Simulation summary

r²SCAN predicts that Y5CS4 [I4/mmm] has a D(EF) of 0.32 per eV per atom.

r²SCAN predicts that Pd7ScTe2 [I4/mmm, tetragonal] has a D(EF) of 0.51 per eV per atom.